Formula, Symmetry, Case, Functional, Remark, Result
CuPSiZr, P4/nmm, -, MS2, -, density of states within about 0.2 eV of the Fermi level 0.157 states/eV per atom
FeGa2Hf2, P4/mbm, -, DFT (r2SCAN), -, density of states within about 0.2 eV of the Fermi level 0.569 states/eV per atom; spin polarisation near the Fermi level -23.64 %; largest spin moment on one atom 2.571 μB
Ba3EuO10Ti4, I4/mmm, -, rMS-RPBEl, -, density of states within about 0.4 eV of the Fermi level 0.543 states/eV per atom; spin polarisation near the Fermi level 51.42 %; largest spin moment on one atom 6.573 μB
FeMg4STe4, I-4, -, rVV10+SOC, -, calculated band gap 0.00 eV
FeLaSi3, I4mm, -, MACE-MPA-0 (machine-learned potential), without LO-TO splitting, highest zone-center phonon frequency 376 cm-1
AlNdSi2, P-3m1, -, MACE-MPA-0 (machine-learned potential), -, volume 20.7 Å³/atom
Ag5Co, P4/mmm, -, EAM (force field), -, bulk modulus 113 GPa
CoCu10FePd4, C2/m, -, hybrid DFT (HSE06), -, density of states within about 0.4 eV of the Fermi level 0.268 states/eV per atom; spin polarisation near the Fermi level -14.86 %; largest spin moment on one atom 3.340 μB
C4Cr2MoTa, Pmm2, +0.75% uniaxial strain along [010], DFT-PBEsol, -, "density of states within about 0.2 eV of the Fermi level 0.473 states/eV per atom; energy relative to the unstrained cell 1.128 meV/atom; uniaxial stress, positive in tension 5.364 GPa"
Cl2LiO4Sb3, Amm2, -, PBEsol+D3(BJ), doubtful: it includes the strain energy of another functional's geometry, formation energy -1.53 eV/atom
C7H5N3S6, P-1, -, r²SCAN+D3(BJ), -, hole mass (harmonic mean over directions) 1.353 m_e
C4H20B4Cl2N2O6, P-1, -, HSE06+D3, -, longest distance from H to its first shell of neighbours 1.088 Å
Mo4NiPt, P2/m, -, HSEsol, -, calculated band gap 0.00 eV
TlZr5, Cmmm, -, DFT (r2SCAN), -, lattice constant a 4.461 Å; lattice constant b 13.93 Å; lattice constant c 4.416 Å; density 7.995 g/cm³; mean distance to the nearest neighbour 3.139 Å; shortest distance from Tl to another atom 3.139 Å
Ca2MgTe3, Immm, -, DFT (r2SCAN), -, bulk modulus 43 GPa
CuPt5, Amm2, -, vdW-DF2, doubtful: it includes the strain energy of another functional's geometry, energy relative to the Cmmm structure 60.81 meV/atom